## cubic Ge1 Mn2 S4 [Fd-3m, No. 227], neutral Ge-on-Mn antisite, supercell of 28 atoms
DFT (r2SCAN) results
N(E) within ~0.4 eV of EF: 0.266 states/eV per atom
spin polarization P close to the Fermi level: 51.26 %
total magnetic moment per cell: 33.99 μB
max. atomic spin moment ms: 4.394 μB

## orthorhombic Mn1 Ni1 [Pmma, No. 51]
DFT-PBEsol results
N(E) within ~0.4 eV of EF: 1.452 states/eV per atom
spin polarization P close to the Fermi level: 9.72 %
max. atomic spin moment ms: 0.292 μB

## (001) cubic vanadium surface [Fd-3m, No. 227], t_film = 6.3 Å
TM results
WF: 3.53 eV
measured: V (Im-3m): work function = 4.44 eV (contact potential)

## (101) tetragonal Co1 P1 Ta4 surface [P4/mcc, No. 124], t_film = 7.7 Å
DFT (r2SCAN) results
WF: 4.25 eV